Computed values

r²SCAN + harmonic transition-state theory gives a Si dangling bond (backed by three Si, a centre of the Pb family) near the interface of Si(001)/SiO2 interface, model 2 (1.2 Å into the Si from interface 2, total charge 0, reaction: Si-H + H′2 → Si-H′ + HH′) (remark: one path at one site in one model; the reactants have a lower arrangement; only H's modes are counted; no tunnelling; the same calculation in HSE06 missed its lab check) a forward H/D kinetic isotope effect at 125 °C of 2.9 and a forward H/D kinetic isotope effect at 400 °C of 2.3.

r²SCAN + harmonic transition-state theory gives a Si dangling bond backed by two C and one N near the nitrided SiO₂/4H-SiC(112̄0) interface (0.6 Å into the 4H-SiC from interface 2, total charge -1, reaction: Si-H + H in a bond of the channel → bare Si + H2) (remark: one path at one site in one model; the bonds that change differ from those named; only H's modes are counted, with one too many at the saddle; no tunnelling; the same calculation in HSE06 missed its lab check) a forward H/D kinetic isotope effect at 125 °C of 1.4, a forward H/D kinetic isotope effect at 400 °C of 1.1, a ratio of reverse rate constants for H and D, kr(H)/kr(D), at 125 °C of 1.5 and a ratio of reverse rate constants for H and D, kr(H)/kr(D), at 400 °C of 1.4.

r²SCAN + harmonic transition-state theory gives a Si dangling bond (backed by two Si and one O) near the interface of HfSiO4 on Si(001) (0.6 Å into the Si from interface 2, the lower (001) face of Si against HfSiO4, total charge 0, reaction: Si• + HF → Si-F + H) (remark: one path at one site in one model; the released atom ends up bonded, not free; only H's modes are counted, with one too many at the saddle; no tunnelling; not checked against measurements) a forward H/D kinetic isotope effect at 125 °C of 2.8, a forward H/D kinetic isotope effect at 400 °C of 1.7, a ratio of reverse rate constants for H and D, kr(H)/kr(D), at 125 °C of 1.2 and a ratio of reverse rate constants for H and D, kr(H)/kr(D), at 400 °C of 1.1.

r²SCAN + harmonic transition-state theory gives a-HfO2/a-SiO2 interface with a nearby oxygen vacancy (0.8 Å into the amorphous SiO2 from interface 1, total charge 0, reaction: the O vacancy + H2 → 2 H on its cations) (remark: one path at one site in one model; the bonds that change differ from those named; may include a change elsewhere in the stack; only H's modes are counted; no tunnelling; not checked against measurements) a forward H/D kinetic isotope effect at 125 °C of 1.6, a forward H/D kinetic isotope effect at 400 °C of 1.8, a ratio of reverse rate constants for H and D, kr(H)/kr(D), at 125 °C of 2.9 and a ratio of reverse rate constants for H and D, kr(H)/kr(D), at 400 °C of 2.0.

r²SCAN + harmonic transition-state theory gives a regular O atom near the interface of amorphous Al2O3 on bixbyite In2O3(001) (5.2 Å into the amorphous Al2O3 from interface 1, total charge +1, reaction: among the atoms of O-H, a step that breaks Al-O, Al-O and O-H and forms In-O, Al-O, Al-O, Al-O and O-H) (remark: one path at one site in one model; a more direct path may be much lower; only H's modes are counted; no tunnelling; not checked against measurements) a forward H/D kinetic isotope effect at 125 °C of 3.7, a forward H/D kinetic isotope effect at 400 °C of 2.3, a ratio of reverse rate constants for H and D, kr(H)/kr(D), at 125 °C of 3.5 and a ratio of reverse rate constants for H and D, kr(H)/kr(D), at 400 °C of 2.3.

r²SCAN + harmonic transition-state theory predicts that a-HfO2/a-In2O3 interface with a nearby oxygen vacancy (1.0 Å into the amorphous HfO2 from interface 1, total charge +2, reaction: among the atoms of H in the O vacancy + H on a nearby anion, a step that breaks In-H, Hf-H and O-H and forms In-H, Hf-H and O-H) (remark: one path at one site in one model; a more direct path may be much lower; only H's modes are counted; no tunnelling; not checked against measurements) has a forward H/D kinetic isotope effect at 125 °C of 1.5, a forward H/D kinetic isotope effect at 400 °C of 1.4, a ratio of reverse rate constants for H and D, kr(H)/kr(D), at 125 °C of 1.5 and a ratio of reverse rate constants for H and D, kr(H)/kr(D), at 400 °C of 1.4.

r²SCAN + harmonic transition-state theory predicts that a Ge3≡Ge• dangling bond near the Al2O3/Ge(001) interface (0.7 Å into the Ge from interface 1, the upper (001) face of Ge against Al2O3, total charge +1, reaction: Ge-H + H on an anion → bare Ge + H2) (remark: one path at one site in one model; an end point may not be fully relaxed; the reactants have a lower arrangement; only H's modes are counted; no tunnelling; not checked against measurements) has a forward H/D kinetic isotope effect at 125 °C of 3.6 and a forward H/D kinetic isotope effect at 400 °C of 2.3.

r²SCAN + harmonic transition-state theory predicts that a-Al2O3/a-InGaZn4O7 interface with a nearby oxygen vacancy (0.4 Å into the amorphous Al2O3 from interface 2, total charge +1, reaction: H in the O vacancy → the vacancy + H on a nearby anion) (remark: one path at one site in one model; only H's modes are counted; no tunnelling; not checked against measurements) has a forward H/D kinetic isotope effect at 125 °C of 1.9, a forward H/D kinetic isotope effect at 400 °C of 1.6, a ratio of reverse rate constants for H and D, kr(H)/kr(D), at 125 °C of 4.3 and a ratio of reverse rate constants for H and D, kr(H)/kr(D), at 400 °C of 2.5.

r²SCAN + harmonic transition-state theory predicts that a-Al2O3/a-InGaZnO4 interface with a nearby oxygen vacancy (5.1 Å into the amorphous Al2O3 from interface 2, total charge 0, reaction: the O vacancy + H2 → 2 H on its cations) (remark: one path at one site in one model; only H's modes are counted; no tunnelling; not checked against measurements) has a forward H/D kinetic isotope effect at 125 °C of 2.8, a forward H/D kinetic isotope effect at 400 °C of 2.3, a ratio of reverse rate constants for H and D, kr(H)/kr(D), at 125 °C of 2.3 and a ratio of reverse rate constants for H and D, kr(H)/kr(D), at 400 °C of 1.8.

r²SCAN + harmonic transition-state theory predicts that a N3≡Ga• dangling bond near the Al2O3/Al0.25Ga0.75N(0001) interface (0.9 Å into the Al0.25Ga0.75N from interface 1, the Ga face, (0001), of Al0.25Ga0.75N against Al2O3, total charge 0, reaction: Ga-H + H′2 → Ga-H′ + HH′) (remark: one path at one site in one model; only H's modes are counted; no tunnelling; not checked against measurements) has a forward H/D kinetic isotope effect at 125 °C of 2.4, a forward H/D kinetic isotope effect at 400 °C of 2.0, a ratio of reverse rate constants for H and D, kr(H)/kr(D), at 125 °C of 2.3 and a ratio of reverse rate constants for H and D, kr(H)/kr(D), at 400 °C of 2.0.

r²SCAN + harmonic transition-state theory predicts that a Si dangling bond (backed by two Si and one Ge, a model of the Pb1 centre) near the interface of SiO2 on biaxially strained Si0.75Ge0.25(001) (in-plane lattice constant of Si) (1.0 Å into the Si0.75Ge0.25 from interface 1, total charge -1, reaction: Si-H + H in a bond of the channel → bare Si + H2) (remark: one path at one site in one model; the bonds that change differ from those named; the reactants have a lower arrangement; only H's modes are counted; no tunnelling; the same calculation in HSE06 missed its lab check) has a forward H/D kinetic isotope effect at 125 °C of 3.5 and a forward H/D kinetic isotope effect at 400 °C of 2.2.

r²SCAN + harmonic transition-state theory predicts that a Ge3≡Ge• dangling bond near the GeO2/Ge(001) interface (1.5 Å into the Ge from interface 2, total charge +1, reaction: Ge-H → bare Ge + H in a nearby bond) (remark: one path at one site in one model; more than one step, with one saddle converged; a carrier stays in the bands, so the reacting atoms have another charge; only H's modes are counted; no tunnelling; not checked against measurements) has a forward H/D kinetic isotope effect at 125 °C of 2.0 and a forward H/D kinetic isotope effect at 400 °C of 1.6.

r²SCAN + harmonic transition-state theory predicts that Si dangling-bond defect of the N_2O≡Si type near the interface of Si4O5N2 on Si(001) (1.9 Å into the amorphous Si4O5N2 from interface 1, total charge 0, reaction: Si-H + H′2 → Si-H′ + HH′) (remark: one path at one site in one model; only H's modes are counted; no tunnelling; not checked against measurements) has a forward H/D kinetic isotope effect at 125 °C of 1.5, a forward H/D kinetic isotope effect at 400 °C of 1.8, a ratio of reverse rate constants for H and D, kr(H)/kr(D), at 125 °C of 1.5 and a ratio of reverse rate constants for H and D, kr(H)/kr(D), at 400 °C of 1.8.

r²SCAN + harmonic transition-state theory predicts that an As dangling bond with one As, one Ga and one In back-bond near the Al2O3/As-terminated In0.5Ga0.5As(001) interface (1.3 Å into the In0.5Ga0.5As from interface 1, the upper As-terminated (001) face of In0.5Ga0.5As against Al2O3, total charge +1, reaction: As-H + H in a bond of the channel → bare As + H2) (remark: one path at one site in one model; the bonds that change differ from those named; the reactants have a lower arrangement; a lower spin state wasn't relaxed; only H's modes are counted; no tunnelling; not checked against measurements) has a forward H/D kinetic isotope effect at 125 °C of 3.1 and a forward H/D kinetic isotope effect at 400 °C of 2.1.

r²SCAN + harmonic transition-state theory predicts that a-HfO2/a-In3GaZn2O8 interface with a nearby oxygen vacancy (6.3 Å into the amorphous In3GaZn2O8 from interface 2, total charge +1, reaction: H in the O vacancy → the vacancy + H on a nearby anion) (remark: one path at one site in one model; only H's modes are counted; no tunnelling; not checked against measurements) has a forward H/D kinetic isotope effect at 125 °C of 1.7 and a forward H/D kinetic isotope effect at 400 °C of 1.5.